Simulation summary

NiAgCu$_{2}$ in P2/m was studied in SevenNet-0 (machine-learned potential), where its lowest zone-centre optic mode frequency (negative when imaginary) equals 50.32 1/cm.